| compound | case | theory | remark | result |
|---|---|---|---|---|
| gas-phase reaction Ge(dmae)2 → Ge(dmae) + dmae | dmae: 2-dimethylaminoethoxo | PBE0-D3(BJ) | not checked against measurements | ΔH_diss(298 K) of the bond 369.5 kJ/mol; ΔS(298 K, 1 bar) for the reaction 220 J/(mol K) |
| the gas-phase reaction ZrI(NMe2)3 → Zr(NMe2)3 + I | - | PBE0-D3(BJ) | not checked against measurements | ΔH_diss(298 K) of the bond 384.4 kJ/mol; ΔS(298 K, 1 bar) for the reaction 138 J/(mol K) |
| gas-phase reaction SiMe3(Me-amd) → SiMe3 + Me-amd | Me-amd: N,N'-dimethylacetamidinato | ωB97M-V//PBE0-D3(BJ) | not checked against measurements | ΔH_diss(298 K) of the bond 407.1 kJ/mol; ΔrG (298 K, 1 bar) 350 kJ/mol; ΔrG (500 K, 1 bar) 308 kJ/mol; ΔrG (700 K, 1 bar) 267 kJ/mol |
| gas-phase reaction GaH2F → GaHF + H | - | CCSD(T)//PBE0-D3(BJ) | not checked against measurements | ΔH_diss(298 K) of the bond 335.6 kJ/mol |
| the gas-phase reaction GaBr3(C2H4) → GaBr3 + C2H4 | - | PBE0-D3(BJ) | this method missed its lab check; a ligand is only loosely held | ΔH_diss(298 K) of the bond 40.4 kJ/mol; ΔS(298 K, 1 bar) for the reaction 132 J/(mol K) |
| gas-phase reaction SnCl4(OH2) → SnCl4 + H2O | - | r²SCAN-D4//PBE0-D3(BJ) | not checked against measurements | ΔH_diss(298 K) of the bond 30.6 kJ/mol |
| gas-phase reaction Cu(hfac)(vtms) → Cu(hfac) + SiMe3(vinyl) | hfac: hexafluoroacetylacetonato, vtms: vinyltrimethylsilane | ωB97M(2)//PBE0-D3(BJ) | this method missed its lab check | ΔH_diss(298 K) of the bond 195.9 kJ/mol |
| the gas-phase reaction ZnHBr → ZnH + Br | - | ωB97M-V//PBE0-D3(BJ) | - | ΔH_diss(298 K) of the bond 391.9 kJ/mol; ΔrG (298 K, 1 bar) 355 kJ/mol; ΔrG (500 K, 1 bar) 330 kJ/mol; ΔrG (700 K, 1 bar) 306 kJ/mol |
| gas-phase reaction RuF6 → RuF5 + F | - | r²SCAN-D4//PBE0-D3(BJ) | not checked against measurements | ΔH_diss(298 K) of the bond 237.0 kJ/mol |
| gas-phase reaction Zr(CF3)Cl3 → ZrCl3 + CF3 | - | ωB97M-V//PBE0-D3(BJ) | not checked against measurements | ΔH_diss(298 K) of the bond 271.6 kJ/mol; ΔrG (298 K, 1 bar) 221 kJ/mol; ΔrG (500 K, 1 bar) 185 kJ/mol; ΔrG (700 K, 1 bar) 149 kJ/mol |
| gas-phase reaction Ga(SiH3)3 → Ga(SiH3)2 + SiH3 | - | ωB97M-V//PBE0-D3(BJ) | not checked against measurements | ΔH_diss(298 K) of the bond 276.4 kJ/mol; ΔrG (298 K, 1 bar) 232 kJ/mol; ΔrG (500 K, 1 bar) 201 kJ/mol; ΔrG (700 K, 1 bar) 169 kJ/mol |
| gas-phase reaction Ti(NMe2)4(NH2Me) → Ti(NMe2)4 + MeNH2 | - | CCSD(T)//PBE0-D3(BJ) | not checked against measurements | ΔH_diss(298 K) of the bond 28.5 kJ/mol |
| gas-phase reaction V(OtBu)4 → V(OtBu)3 + OtBu | - | r²SCAN-D4//PBE0-D3(BJ) | not checked against measurements | ΔH_diss(298 K) of the bond 373.6 kJ/mol |
| gas-phase reaction SnMe3(CF3) → SnMe3 + CF3 | - | ωB97M(2)//PBE0-D3(BJ) | - | ΔH_diss(298 K) of the bond 300.5 kJ/mol |
| gas-phase reaction InF3(py) → InF3 + pyridine | py: pyridine | ωB97M(2)//PBE0-D3(BJ) | this method missed its lab check | ΔH_diss(298 K) of the bond 155.4 kJ/mol |
| gas-phase reaction SnH3F → SnH3 + F | - | r²SCAN-D4//PBE0-D3(BJ) | - | ΔH_diss(298 K) of the bond 485.3 kJ/mol |
| gas-phase reaction Al(nBu)Cl2 → AlCl2 + nBu | - | ωB97M-V//PBE0-D3(BJ) | not checked against measurements | ΔH_diss(298 K) of the bond 345.9 kJ/mol; ΔrG (298 K, 1 bar) 288 kJ/mol; ΔrG (500 K, 1 bar) 247 kJ/mol; ΔrG (700 K, 1 bar) 206 kJ/mol |
| gas-phase reaction SeMe(NH2) → SeMe + NH2 | - | ωB97M-V//PBE0-D3(BJ) | not checked against measurements | ΔH_diss(298 K) of the bond 237.5 kJ/mol; ΔrG (298 K, 1 bar) 193 kJ/mol; ΔrG (500 K, 1 bar) 163 kJ/mol; ΔrG (700 K, 1 bar) 133 kJ/mol |
| gas-phase reaction MgCl(NEtMe) → MgCl + NEtMe | - | CCSD(T)//PBE0-D3(BJ) | not checked against measurements | ΔH_diss(298 K) of the bond 294.0 kJ/mol |
| the gas-phase reaction Ti(NH2)(NMe2)3 → Ti(NMe2)3 + NH2 | - | ωB97M-V//PBE0-D3(BJ) | not checked against measurements | ΔH_diss(298 K) of the bond 365.7 kJ/mol; ΔrG (298 K, 1 bar) 322 kJ/mol; ΔrG (500 K, 1 bar) 292 kJ/mol; ΔrG (700 K, 1 bar) 263 kJ/mol |
| gas-phase reaction B(NHtBu)3 → B(NHtBu)2 + NHtBu | - | r²SCAN-D4//PBE0-D3(BJ) | not checked against measurements | ΔH_diss(298 K) of the bond 432.3 kJ/mol |
| the gas-phase reaction Hf(OH)2 → Hf(OH) + OH | - | PBE0-D3(BJ) | not checked against measurements; spin-orbit coupling is treated only roughly | ΔH_diss(298 K) of the bond 541.9 kJ/mol; ΔS(298 K, 1 bar) for the reaction 145 J/(mol K) |
| gas-phase reaction Zn(OH)2 → Zn(OH) + OH | - | ωB97M(2)//PBE0-D3(BJ) | not checked against measurements | ΔH_diss(298 K) of the bond 415.2 kJ/mol |
| gas-phase reaction YCp2(tBu) → YCp2 + tBu | - | ωB97M-V//PBE0-D3(BJ) | not checked against measurements | ΔH_diss(298 K) of the bond 248.4 kJ/mol; ΔrG (298 K, 1 bar) 187 kJ/mol; ΔrG (500 K, 1 bar) 144 kJ/mol; ΔrG (700 K, 1 bar) 103 kJ/mol |